Calculated properties

[SOGGA] HfMo2O (Cmmm) (remark: doubtful: it includes the strain energy of another functional's geometry): enthalpy of formation = -0.65 eV atom⁻¹
[PBEsol] tetragonal Ta2NbIr (No. 123): enthalpy of formation = -0.37 eV atom⁻¹